With DFT-PBE, we obtain for rhombohedral lithium bismuthate (LiBiO3) [R-3c, rhombohedral] a volumetric mass density of 7.067 g/cm^3, a mean distance to the closest neighbouring atom of 1.967 Å, a length of lattice vector a of 5.452 Å, a cell parameter along the c axis of 14.45 Å and an average distance from Bi to its 6 nearest neighbors of 2.138 Å.

Calculations on tetragonal CoFePt [I4mm, tetragonal] with DFT-PBEsol yield a volumetric mass density of 13.81 g/cm^3, a mean distance to the closest neighbouring atom of 2.493 Å, a length of lattice vector a of 2.679 Å, a cell parameter along the c axis of 10.38 Å and an average distance from Pt to its 12 nearest neighbors of 2.654 Å.

With DFT-PBE, we obtain for trigonal Al2CNTi4 [P-3m1, trigonal] (superlattice period 1 + 1) a volumetric mass density of 4.138 g/cm^3, a mean distance to the closest neighbouring atom of 2.285 Å, a length of lattice vector a of 3.034 Å, a cell parameter along the c axis of 13.67 Å, an average distance from N to its 6 nearest neighbors of 2.092 Å and an average distance from C to its 6 nearest neighbors of 2.100 Å. In experiments on Ti2AlC0.5N0.5 (alloy, hexagonal, P63/mmc), the density is 4.2 g/cm³ (polycrystal, experimental density).

With DFT-PBEsol, we obtain for cubic BaMnO6SrW [F-43m, cubic] (superlattice period 1 + 1) a volumetric mass density of 7.072 g/cm^3, a mean distance to the closest neighbouring atom of 2.134 Å, a length of lattice vector a of 8.071 Å, an average distance from Ba to its 12 nearest neighbors of 2.855 Å and an average distance from Sr to its 12 nearest neighbors of 2.855 Å.

Calculations on monoclinic Co2IrPdSi4 [Pm, monoclinic] (superlattice period 1 + 1) with DFT-PBE yield a volumetric mass density of 8.319 g/cm^3, a mean distance to the closest neighbouring atom of 2.312 Å, a length of lattice vector a of 5.381 Å, a b lattice parameter of 3.219 Å, a cell parameter along the c axis of 6.094 Å and an interaxial angle β in the conventional cell of 90.23 degrees.

Calculations on ZrTiNb2Si4 [Pmmn] (2 + 2 superlattice) with DFT-PBE yield a volumetric mass density of 5.620 g/cm^3, a mean distance to the closest neighbouring atom of 2.606 Å, a length of lattice vector a of 3.660 Å, a b lattice parameter of 4.662 Å, a cell parameter along the c axis of 15.14 Å and an average distance from Ti to its 12 nearest neighbors of 2.841 Å.

With DFT (LDA), we obtain for trigonal CdS2Te2Zn3 [P3m1, trigonal] a volumetric mass density of 5.443 g/cm^3, a mean distance to the closest neighbouring atom of 2.428 Å, a length of lattice vector a of 4.038 Å, a cell parameter along the c axis of 13.56 Å and an average distance from S to its 4 nearest neighbors of 2.402 Å.

With DFT-PBEsol, we obtain for orthorhombic AlAs2Ga2InN2 [Pmm2, orthorhombic] (superlattice period 2 + 2) a volumetric mass density of 5.513 g/cm^3, a mean distance to the closest neighbouring atom of 2.144 Å, a length of lattice vector a of 3.584 Å, a b lattice parameter of 3.689 Å, a cell parameter along the c axis of 20.92 Å and an average distance from In to its 2 nearest neighbors of 2.186 Å.

With DFT-PBE, we obtain for tetragonal CuPt [P4/mmm, tetragonal] (superlattice period 1 + 1) a volumetric mass density of 15.46 g/cm^3, a mean distance to the closest neighbouring atom of 2.671 Å, a length of lattice vector a of 2.761 Å, a cell parameter along the c axis of 3.645 Å, an average distance from Pt to its 12 nearest neighbors of 2.701 Å and an average distance from Cu to its 12 nearest neighbors of 2.701 Å. As measured, CuPt (hongshiite, R-3m) has a density of 15.63 g/cm³.

With DFT (LDA), we obtain for trigonal AgCuGa2O4 [P3m1, trigonal] (superlattice period 2 + 2) a volumetric mass density of 6.439 g/cm^3, a mean distance to the closest neighbouring atom of 1.898 Å, a length of lattice vector a of 3.117 Å, a cell parameter along the c axis of 22.97 Å, an average distance from Ag to its 4 nearest neighbors of 2.266 Å and an average distance from Cu to its 4 nearest neighbors of 1.999 Å.

Calculations on monoclinic GeNbSi3Ta2Zr [Pm, monoclinic] (superlattice period 2 + 2) with DFT-PBEsol yield a volumetric mass density of 8.909 g/cm^3, a mean distance to the closest neighbouring atom of 2.600 Å, a length of lattice vector a of 7.747 Å, a b lattice parameter of 3.529 Å, a cell parameter along the c axis of 9.585 Å and an interaxial angle β in the conventional cell of 90.16 degrees.

Calculations on tetragonal C2NPTa2Zr2 [P4/mmm, tetragonal] (superlattice period 1 + 1) with DFT-PBEsol yield a volumetric mass density of 9.940 g/cm^3, a mean distance to the closest neighbouring atom of 2.241 Å, a length of lattice vector a of 3.326 Å, a cell parameter along the c axis of 9.261 Å, an average distance from N to its 6 nearest neighbors of 2.285 Å and an average distance from P to its 6 nearest neighbors of 2.395 Å.

Calculations on orthorhombic CoFeMnNi [Pmmn, orthorhombic] (superlattice period 1 + 1) with DFT-PBE yield a volumetric mass density of 8.192 g/cm^3, a mean distance to the closest neighbouring atom of 2.439 Å, a length of lattice vector a of 2.893 Å, a b lattice parameter of 4.030 Å, a cell parameter along the c axis of 7.942 Å and an average distance from Co to its 8 nearest neighbors of 2.469 Å.

Calculations on HfZrSSeTe2 [P3m1] (1 + 1 superlattice) with PBE+D3(BJ) yield a volumetric mass density of 6.789 g/cm^3, a mean distance to the closest neighbouring atom of 2.699 Å, a length of lattice vector a of 3.781 Å, a cell parameter along the c axis of 12.56 Å, an average distance from Hf to its 3 nearest neighbors of 2.654 Å and an average distance from Zr to its 3 nearest neighbors of 2.546 Å.

Calculations on hexagonal C2GeSn [P63mc, hexagonal] with DFT-PBE yield a volumetric mass density of 6.240 g/cm^3, a mean distance to the closest neighbouring atom of 2.045 Å, a length of lattice vector a of 3.428 Å, a cell parameter along the c axis of 11.26 Å and an average distance from Ge to its 4 nearest neighbors of 2.055 Å.

With DFT-PBE, we obtain for tetragonal CNNbZr [P4mm, tetragonal] (superlattice period 2 + 2) a volumetric mass density of 7.395 g/cm^3, a mean distance to the closest neighbouring atom of 2.245 Å, a length of lattice vector a of 3.219 Å, a cell parameter along the c axis of 9.108 Å, an average distance from N to its 6 nearest neighbors of 2.288 Å and an average distance from C to its 6 nearest neighbors of 2.266 Å.

With DFT-PBEsol, we obtain for V6NiSi [P-4m2] (2 + 2 superlattice) a volumetric mass density of 6.517 g/cm^3, a mean distance to the closest neighbouring atom of 2.367 Å, a length of lattice vector a of 4.638 Å, a cell parameter along the c axis of 9.295 Å, an average distance from Ni to its 12 nearest neighbors of 2.587 Å and an average distance from Si to its 12 nearest neighbors of 2.602 Å.

With DFT-PBEsol, we obtain for MnFe3Ni3Co [Pmm2] (2 + 2 superlattice) a volumetric mass density of 8.667 g/cm^3, a mean distance to the closest neighbouring atom of 2.395 Å, a length of lattice vector a of 4.013 Å, a b lattice parameter of 8.038 Å, a cell parameter along the c axis of 5.434 Å and an average distance from Fe to its 8 nearest neighbors of 2.424 Å.

Calculations on AgMnO2 [P63/mmc] with DFT-PBEsol yield a volumetric mass density of 7.165 g/cm^3, a mean distance to the closest neighbouring atom of 2.004 Å, a length of lattice vector a of 2.825 Å, a cell parameter along the c axis of 13.06 Å and an average distance from Mn to its 6 nearest neighbors of 1.924 Å.

Calculations on hexagonal IrPt [P-6m2, hexagonal] (superlattice period 3 + 3) with DFT-PBEsol yield a volumetric mass density of 22.03 g/cm^3, a mean distance to the closest neighbouring atom of 2.706 Å, a length of lattice vector a of 2.725 Å, a cell parameter along the c axis of 13.62 Å, an average distance from Ir to its 12 nearest neighbors of 2.719 Å and an average distance from Pt to its 12 nearest neighbors of 2.768 Å.

With DFT-PBEsol, we obtain for cubic AlFe2 [Fd-3m, cubic] a volumetric mass density of 6.456 g/cm^3, a mean distance to the closest neighbouring atom of 2.461 Å, a length of lattice vector a of 6.583 Å and an average distance from Al to its 16 nearest neighbors of 2.760 Å.

Calculations on monoclinic Ge4S2SeTe [Pm, monoclinic] (superlattice period 2 + 2) with DFT-PBEsol yield a volumetric mass density of 5.394 g/cm^3, a mean distance to the closest neighbouring atom of 2.585 Å, a length of lattice vector a of 6.705 Å, a b lattice parameter of 3.906 Å, a cell parameter along the c axis of 13.36 Å and an interaxial angle β in the conventional cell of 99.06 degrees.

Calculations on cubic strontium titanate with DFT-PBE yield a volumetric mass density of 4.988 g/cm^3, a mean distance to the closest neighbouring atom of 2.132 Å, a length of lattice vector a of 3.938 Å and an average distance from Sr to its 12 nearest neighbors of 2.785 Å. In experiments on it, the density is 5.116 g/cm³ (cubic perovskite, X-ray density) and a = 3.9 Å (cubic perovskite, ceramic, 298 K, powder XRD).

Calculations on tetragonal BaHfO6SrZr [P4/mmm, tetragonal] (superlattice period 2 + 2) with DFT (r2SCAN) yield a volumetric mass density of 6.830 g/cm^3, a mean distance to the closest neighbouring atom of 2.239 Å, a length of lattice vector a of 4.156 Å, a cell parameter along the c axis of 16.63 Å, an average distance from Zr to its 6 nearest neighbors of 2.084 Å and an average distance from Hf to its 6 nearest neighbors of 2.073 Å.

With DFT-PBEsol, we obtain for tetragonal MoTa [P4/mmm, tetragonal] (superlattice period 3 + 3) a volumetric mass density of 14.02 g/cm^3, a mean distance to the closest neighbouring atom of 2.757 Å, a length of lattice vector a of 3.187 Å, a cell parameter along the c axis of 9.686 Å, an average distance from Mo to its 8 nearest neighbors of 2.741 Å and an average distance from Ta to its 8 nearest neighbors of 2.805 Å.

Calculations on trigonal HfSSe2TeTi [P3m1, trigonal] (superlattice period 2 + 2) with r2SCAN+D3(BJ) yield a volumetric mass density of 6.266 g/cm^3, a mean distance to the closest neighbouring atom of 2.598 Å, a length of lattice vector a of 3.662 Å, a cell parameter along the c axis of 24.82 Å, an average distance from Te to its 3 nearest neighbors of 2.821 Å and an average distance from S to its 3 nearest neighbors of 2.494 Å.

Calculations on trigonal CMoNbSi [P3m1, trigonal] with DFT (r2SCAN) yield a volumetric mass density of 7.196 g/cm^3, a mean distance to the closest neighbouring atom of 2.305 Å, a length of lattice vector a of 3.001 Å, a cell parameter along the c axis of 6.774 Å and an average distance from Nb to its 3 nearest neighbors of 2.273 Å.

With DFT-PBE, we obtain for AuSb4 [Ccce] a volumetric mass density of 8.236 g/cm^3, a mean distance to the closest neighbouring atom of 2.845 Å, a length of lattice vector a of 6.435 Å, a b lattice parameter of 12.94 Å, a cell parameter along the c axis of 6.624 Å and an average distance from Sb to its 4 nearest neighbors of 3.036 Å.

With DFT-PBEsol, we obtain for trigonal CFLaY [P3m1, trigonal] (superlattice period 3 + 3) a volumetric mass density of 6.206 g/cm^3, a mean distance to the closest neighbouring atom of 2.519 Å, a length of lattice vector a of 3.620 Å, a cell parameter along the c axis of 18.30 Å, an average distance from La to its 6 nearest neighbors of 2.675 Å and an average distance from Y to its 6 nearest neighbors of 2.512 Å.

With DFT-PBEsol, we obtain for tetragonal C4Si2TaW [I-4, tetragonal] (superlattice period 1 + 1) a volumetric mass density of 8.238 g/cm^3, a mean distance to the closest neighbouring atom of 1.936 Å, a length of lattice vector a of 4.649 Å, a cell parameter along the c axis of 8.748 Å, an average distance from W to its 4 nearest neighbors of 2.030 Å and an average distance from Ta to its 4 nearest neighbors of 2.092 Å.

Calculations on trigonal CdHgSe2 [P3m1, trigonal] (superlattice period 4 + 4) with DFT-PBEsol yield a volumetric mass density of 6.846 g/cm^3, a mean distance to the closest neighbouring atom of 2.645 Å, a length of lattice vector a of 4.322 Å, a cell parameter along the c axis of 28.24 Å, an average distance from Cd to its 4 nearest neighbors of 2.637 Å and an average distance from Hg to its 4 nearest neighbors of 2.657 Å.

With DFT-PBE, we obtain for tetragonal PbSn [P4/nmm, tetragonal] (superlattice period 2 + 2) a volumetric mass density of 9.017 g/cm^3, a mean distance to the closest neighbouring atom of 3.428 Å, a length of lattice vector a of 3.496 Å, a cell parameter along the c axis of 9.819 Å, an average distance from Pb to its 12 nearest neighbors of 3.527 Å and an average distance from Sn to its 12 nearest neighbors of 3.451 Å.